Simulation summary

Formula; Space group; Case; Functional; Remark; Result
amorphous TiO2 with 4.1 OH per nm²; -; MoO2Cl2 adsorbed, 1.46 nm² cell; r²SCAN+rVV10; "not checked against measurements; one patch of a glass that a learned potential made"; molecular E_ads, negative for exothermic adsorption -1.39 eV
step from cyclo[C(C(CH₃)₂)CHCHC(CH₃)(O)CHCH]* and O* (initial state) to cyclo[C(C(CH₂)(CH₃))CHCHC(CH₃)(O)CHCH]* and OH* (final state) on the Ru(101̄1) facet; -; -; RPBE//rev-vdW-DF2; not checked against measurements; ΔE_rxn (species adsorbed separately) 0.21 eV
clean Si(001)-2×1, strained by +1.5% in its plane; -; reaction SiH3CH3(g) → SiH2CH3* + H* (dissociative adsorption) at the two atoms of one dimer (bare Si and bare Si), 2.44 nm² cell; transition-state theory on rev-vdW-DF2//r²SCAN+rVV10; r2SCAN+rVV10 missed its lab check on barriers; "common logarithm of the barrier-crossing frequency per free site, in s⁻¹, from the gas at 1 Torr and 400 °C 3.1; common logarithm of the barrier-crossing frequency per free site, in s⁻¹, from the gas at 1 Torr and 600 °C 2.8; common logarithm of the barrier-crossing frequency per free site, in s⁻¹, from the gas at 1 Torr and 800 °C 2.7; common logarithm of the barrier-crossing frequency per free site, in s⁻¹, from the gas at 1 Torr and 1000 °C 2.7; log10 of the rate constant in s⁻¹ from the adsorbed state at 400 °C 10.0; log10 of the rate constant in s⁻¹ from the adsorbed state at 600 °C 10.5"
thermal ALD of NiAl on Al/Ni-terminated NiAl(110) from Ni(tmeda)Cl2, then Al(C2H5)3; -; doses: 10 Pa for 2 s then 100 Pa for 10 s, with 5 s purges, tmeda: tetramethylethylenediamine; a mean-field microkinetic model on RPBE//rev-vdW-DF2 (worse than guessing on published processes); "this model missed its lab check; the model has no sink for the precursor's carbon, so any that stays limits growth; the precursor may be bound too weakly, as this method favours another spin; no growth of NiAl; that may be false, as this functional puts deposition too far uphill"; "net GPC (Al, 100 °C) 0.00 atoms/nm²; net GPC (Ni, 100 °C) 0.00 atoms/nm²; net GPC (Al, 200 °C) 0.00 atoms/nm²; net GPC (Ni, 200 °C) 0.00 atoms/nm²"
Σ11 (77-1)/(-5-57)[1-10] asymmetric tilt grain boundary in diamond-cubic C; -; -; DFT (r2SCAN); "not checked against measurements; a lower structure may exist"; "grain boundary formation energy 3.409 J m⁻²; V_exc/A 0.12 angstrom"
InGaZnO₄ with an amorphous structure; -; "Ga atom (bonded to 4 O; 3.18 Å from the defect) at interstitial H (charge -1; as H on metal; nearest metals Ga at 1.9 Å, In at 1.9 Å, Ga at 3.2 Å, Ga at 3.2 Å and Ga at 3.4 Å)"; DFT (r2SCAN); "not checked against measurements; a learned potential made the glass; usually not the lowest form at this charge; includes a lasting rearrangement of the glass; without the cell's charged background, about 0.2 eV higher per unit of positive charge; with the core hole its sign may differ"; "Ga 1s binding energy shift in the initial-state approximation, relative to the Ga mean in the pristine film 0.17 eV; initial-state chemical shift of the Ga 1s XPS binding energy from the same atom's defect-free value 0.06 eV"
RuO4 adsorbed on α-cristobalite SiO2(101) with 2.4 OSiMe3 and 2.4 OH per nm²; -; coverage 0.61 per nm², intact; ωB97M-V//r²SCAN+rVV10; "not checked against measurements; one of several forms of this termination; at best metastable, as a reacted form is lower in r2SCAN+rVV10"; adsorption energy E_ads (negative = exothermic) -0.56 eV
beta-trisilicon tetranitride; -; (O_N–v_N) defect complex, defect charge 0, near-Cs geometry, strictly C1; RPBE at r²SCAN's lattice; -; average O–Si bond length over 2 bonds to the defect O 1.669 angstrom
4H-carborundum; -; point defect In_C, 4H, hexagonal carbon site, -1 charge state, defect density 1e20 cm⁻³, electron-phonon scattering neglected, isotropic average; r²SCAN + T-matrix and Boltzmann transport; "this method missed its lab check on dopants that give free carriers; the defect's scattering is probably a little low"; "thermal conductivity (lattice part, 200 K) 204 W/mK; thermal conductivity (lattice part, 400 K) 110 W/mK; thermal conductivity (lattice part, 600 K) 79.5 W/mK"
polar Pca2₁ phase of HfO₂ with 12.5 cat.% Ti; -; fully relaxed at zero stress, one Hf₂₈Ti₄O₆₄ special quasirandom structure, uniform switching path that exchanges the polar and spacer layers; HSE06 on r²SCAN+rVV10 geometries; "not checked against measurements; may be too low, as this method's own top may lie elsewhere"; barrier height for polarization switching 8.0 meV per formula unit
hydroxylated wurtzite ZnO(0001) with 5.6 bridging OH per nm², after adsorbing 7.4 HCl per nm²; -; removal of one surface atom as ZnCl2(g), 1.08 nm² surface cell; RPBE//r²SCAN+rVV10; "not checked against measurements; a rebuilt layer, which a real surface needn't reach; an upper bound; the polar slab has an unscreened field"; E_removal (easiest site found, any ligands from the surface) 0.98 eV
nickel disilicide; -; densely packed step exposing a triangular microfacet (step B) on the (111) facet, fluorite structure, unreconstructed, terrace ending in a whole Si-Ni-Si layer, one layer high, from the vicinal (221) surface with terraces 11.0 Å wide, third lowest-energy edge termination in PBEsol at midway chemical potentials, whose least coordinated atom is Si with 4 neighbours, with 1 more Si atom per period than the crystal and its terraces would have; RPBE on rescaled PBEsol geometries; the same calculation in r2SCAN+rVV10 missed its lab check; "step formation energy per period at chemical potentials midway between the elemental limits 877 meV; step energy per unit length at chemical potentials midway between the pure-element limits 226.5 meV/Å; step formation energy per period in the Ni-rich limit (μ_Ni of pure Ni) 1111 meV; step formation energy per period in the Si-rich limit (μ_Si of pure Si) 643 meV"
monoclinic P21/c HfO₂ with uncompensated V_O on 1.56% of the O sites; -; in its most stable orientation for a coherent match to the (001) plane of the polar polymorph under 0% biaxial strain, Hf₃₂O₆₃ supercell; r²SCAN+rVV10; -; "CN_eff(Hf) 6.6; mean bond distance of Hf to its bonded neighbours 2.123 angstrom; CN_eff(O) 3.4; mean bond distance of O to its bonded neighbours 2.124 angstrom"
free-standing (100) slab of tetragonal (P42/nmc) HfO₂ with 8 cation layers; -; Miller indices based on a 3.6 × 3.6 × 5.2 Å unit cell, replacement of 3 O with 2 N, 1 such per 37 Å² cell on each surface; HSE06 on r²SCAN+rVV10 geometries; not checked against measurements; bulk energy difference ΔE, parent phase minus monoclinic (P21/c) phase 154.7 meV per cation
hexagonal lanthanum sesquioxide; #164; point defect Hᵢ, q = +1; DFT (r2SCAN); such values missed their lab check; "average change in oxygen 1s binding energy from its perfect-crystal value for 2 atoms 4.7 Å from the defect center (initial-state approximation) 0.21 eV; O 1s initial-state CLS (binding-energy scale, perfect-crystal reference) of one atom at a distance of 5.0 Å from the defect centre 0.19 eV"
the reaction Mo(CH2CCH2)Cp(CO)2* → MoCp(CO)2* + CH2CCH2* on Mo(111); -; -; rev-vdW-DF2; -; "Mo-C bond length in the transition state (breaking bond) 2.79 angstrom; imaginary frequency of the transition state (magnitude, rigid slab) 126 cm⁻¹; net Bader charge of the adsorbate at the transition state -2.77 e; ΔE_ZPE‡ for the forward reaction -0.05 eV"
zinc-blende GaP; F-43m; vacancy of Ga next to a vacancy of P, charge -1, spin 1/2, about Cs symmetry, nucleus: Ga with 4 P at 2.36 to 2.38 Å, 3.75 Å from the atom with the most spin, mean of 2 alike; r²SCAN on HSE06 geometries; this charge is never the stable one; net spin within the atom's Voronoi cell 0.011 electrons
gaseous ZnC11H27N3O in the saturated vapor over solid Zn2(C10H24N3O)2(Me)2 (C10H24N3O has SMILES CN(C)CC([O-])(CN(C)C)CN(C)C); -; molecular crystal, sp. gr. P21/c, Z(primitive) = 2; r²SCAN-D4//rev-vdW-DF2; "the same calculation in rev-vdW-DF2 missed its lab check on differences between like compounds; melting and decomposition are ignored; this method overstates metal-organics' vapor pressures, on average over tenfold"; molar fraction at a saturation vapour pressure of 1 Torr 0.023
amorphous Ga-Zn oxide (Ga:Zn = 1:5); -; random atom, defect-free; r²SCAN ΔSCF; "not checked against measurements; a learned potential made the glass"; "highest Zn 2p core-level shift among 4 sites, relative to the mean Zn 2p binding energy of the defect-free film 0.88 eV; 1σ width of the Zn 2p core-level shift (CLS) distribution for 4 sites 0.46 eV"
Ir(111), with a quarter layer of O in fcc hollows (2×2); -; "C atom (bonded to 3 H and Si; C-Si 1.86 Å; one of 3 alike) of intact adsorbed SiMe4, coverage 0.98 per nm²"; r²SCAN+rVV10; -; "interatomic distance between bonded C and H atoms 1.09 angstrom; vertical offset Δz from the highest non-H atom of the pre-adsorption surface 2.9 angstrom"
the gas-phase dissociation AlF3(thf) → AlF3 + THF; -; thf: tetrahydrofuran; r²SCAN-D4//ωB97X-D3(BJ); not checked against measurements; bond cleavage energy at 0 K 1.70 eV
ion-pair production in the gas phase (e + AsF₃ → AsF₂⁺ + F⁻ + e); -; -; r²SCAN-D4//ωB97X-D3(BJ); not checked against measurements; 0 K thermochemical limit for the reaction 10.83 eV
regular Si-O bond near the interface of SiO2 on the polar faces of Al0.25Ga0.75N; -; 1.6 Å into the amorphous SiO2 from interface 1, the metal face, (0001), of Al0.25Ga0.75N against SiO2, total charge 0, reaction: Si-O + H2 → Si-H + H-O; HISS; "one path at one site in one model; may include a change elsewhere in the stack; not checked against measurements"; "forward energy barrier 1.24 eV; reverse reaction barrier 1.63 eV; energy difference between final and initial states, E_f − Ei -0.39 eV"
wurtzite gallium mononitride; -; (O_N–P_N) defect complex, charge +1, atom: Ga with 2 N at 1.91 Å, 1 O at 2.02 Å and 1 P at 2.20 Å, 2.0 Å from the defect; PBEsol ΔSCF on r²SCAN geometries; such values missed their lab check, which had only other elements; ΔBE(Ga 2p) vs. defect-free bulk 0.72 eV